According to r2SCAN+rVV10, a shorted capacitor of wurtzite Al0.67Sc0.33N (0001) between Mo(110) electrodes (8 cation planes thick, ordered alloy with zigzag chains of the rarer cation, bcc Mo strained to fit the film, abrupt single-domain model, with Nb in place of the metal of the electrode's first plane at its top interface, polarized away from the top interface, planes counted from the interface that the polarization points away from) (remark: not checked against measurements) has an out-of-plane polar cation-anion offset in cation plane 7 of 0.53 Å and an out-of-plane polar cation-anion offset in cation plane 8 of 0.56 Å.